First-principles data

| Formula | Symmetry | System | Functional | Remark | Result |
|---|---|---|---|---|---|
| tetragonal GeSnS4 | I-4, tetragonal | - | HSE06 hybrid DFT | - | calculated smallest direct gap 3.402 eV; hole mass (harmonic mean over directions) 0.697 m_e |
| tetragonal CdCuHf | P4/nmm, tetragonal | - | SevenNet-l3i5 (machine-learned potential) | - | lowest optical phonon at the zone centre (negative if imaginary) 59.71 cm⁻¹ |
| Rb2AuCuSe2 | C2/m | on the lattice of Cs2AuCuSe2 | GGA-PBEsol | - | calculated band gap 1.32 eV |
| WNbC2 | Pmm2 | - | HSE06 hybrid DFT | - | volume 10.8 Å³ per atom |
| trigonal Ga2NbTi3N2 | P3m1, trigonal | - | MACE-MPA-0 (machine-learned potential) | without LO-TO splitting | highest zone-center phonon 501 cm⁻¹ |
| orthorhombic BeRbCl3 | Cmc2_1, orthorhombic | under uniaxial strain of +0.8% in the [001] direction | r2SCAN meta-GGA | doubtful: two programs disagree under PBEsol | lattice constant b 13.53 Å |
| orthorhombic Mo4W3Ta | Pmmm, orthorhombic | under biaxial strain of +0.75% in the (100) plane | HSE06 hybrid DFT | - | lowest optical phonon at the zone centre (negative if imaginary) 102.6 cm⁻¹ |
| triclinic CdMg2PbTeSSe2 | P1, triclinic | - | GGA-PBEsol | - | bulk modulus 32 GPa |
| rhombohedral Al2GaB2Sb5 | R3m, rhombohedral | ε = -1.5% along [0001], all other strain components zero | r2SCAN meta-GGA | - | energy relative to the unstrained cell 2.689 meV/atom; uniaxial stress, positive in tension -2.361 GPa |
| rhombohedral CuLuO2 | R-3m, rhombohedral | - | HSE06 hybrid DFT | - | lattice constant a 3.445 Å; lattice constant c 17.13 Å; density 7.652 g/cm³; mean distance to the nearest neighbour 1.928 Å; shortest distance from Cu to its first shell of neighbours 1.824 Å; longest distance from Cu to its first shell of neighbours 1.824 Å |
| HP-SnPdLa | - | under uniaxial strain of +3% in the [11-20] direction | r2SCAN meta-GGA | - | density of states within about 0.2 eV of the Fermi level 0.267 states/eV per atom; energy relative to the unstrained cell 6.032 meV/atom; uniaxial stress, positive in tension 2.673 GPa |
| trigonal GaInPSb | P3m1, trigonal | +2.25% shear deformation between [0001] and [1-100] | GGA-PBEsol | - | lowest optical phonon at the zone centre (negative if imaginary) 42.69 cm⁻¹ |
| tetragonal Al2BaTe4 | P4/nbm, tetragonal | - | r2SCAN meta-GGA | - | formation energy -1.09 eV per atom |
| Al4P2AsSb | R3m | - | PET-OMat-S (machine-learned potential) | - | lowest optical phonon at the zone centre (negative if imaginary) 47.47 cm⁻¹; mean lattice thermal conductivity at 300 K 21.10 W/(m K); lattice thermal conductivity across the c axis at 300 K 27.23 W/(m K); mean lattice thermal conductivity at 300 K with a single isotope of each element 21.21 W/(m K) |
| trigonal TiSn2S3Se3 | P3m1, trigonal | at 1 GPa | r²SCAN+rVV10 | - | lattice constant a 3.653 Å; lattice constant c 17.70 Å; density 5.020 g/cm³; mean distance to the nearest neighbour 2.567 Å; shortest distance from Sn to its first shell of neighbours 2.570 Å; longest distance from Sn to its first shell of neighbours 2.661 Å |
| trigonal CuAg2Pt3 | P-3m1, trigonal | under uniaxial strain of +1% in the [11-20] direction | EAM (force field) | - | energy relative to the unstrained cell 0.819 meV/atom; uniaxial stress, positive in tension 1.770 GPa |